DFT results

[PET-MAD-S 1.6 (machine-learned potential)] InGaAlB2Sb5 (Cm): mean atomic volume = 25 Å3/atom
[HSE06 hybrid DFT] alpha-thorium tetrachloride(110) slab, 9.1 Å thick layer: surface energy σ = 0.1 J/m²
[SevenNet-0 (machine-learned potential)] SrPt3Si2 (#194): single-crystal elastic constant C44 = 21.36 GPa, ν_H = 0.407, polycrystalline longitudinal sound velocity = 3.803 km s⁻¹, transverse sound velocity v_t of the polycrystalline aggregate = 1.503 km s⁻¹, θ_D^el = 190.3 K
[DFT (PBEsol)] TiAuZn2(110) slab (#216), 8.8 Å thick layer: work function Φ = 4.6 eV
[GAM] V8O (#136): ΔH_f = -0.4 eV atom⁻¹
[OFR2] NbCrMo (#74): N(E) within ~0.4 eV of E_F = 1.102 states/eV per atom, E_mix (ref. NbCr2 and NbMo2, both Fd-3m) = 30.97 meV/atom
[vdW-DF] MoMnIrSi(110) slab (#216), 6.3 Å thick layer (remark: doubtful): calculated electronic band gap = 0.0 eV
[HSE06 hybrid DFT] LaYAuSi3 (#69), gold-site cadmium (CdAu), 1 in every 4 substituted: N(E) within ~0.4 eV of E_F = 0.280 states/eV per atom